DFT results

rev-vdW-DF2 gives Sc4ZrAu [P4/mmm] (remark: doubtful: it includes the strain energy of another functional's geometry) an E_form of -0.23 eV atom⁻¹.
PET-OMat-S (machine-learned potential) gives Ru4CoNi3 [Imm2] an E_form of 0.16 eV atom⁻¹.
DFT (PBEsol) predicts that Ga2Al4N3As3 [Cm] has an E_form of -0.49 eV atom⁻¹.
DFT (PBEsol) predicts that Fe4Co6NiPd5 [P-1] has an E_form of 0.09 eV atom⁻¹.